PdZrF6 (space group Fm-3m) was studied in hybrid DFT (HSE06) (remark: the magnetic order is undecided), where its maximum local magnetic moment equals 1.52 Bohr magnetons and its magnetic polarization J equals 0.00 T.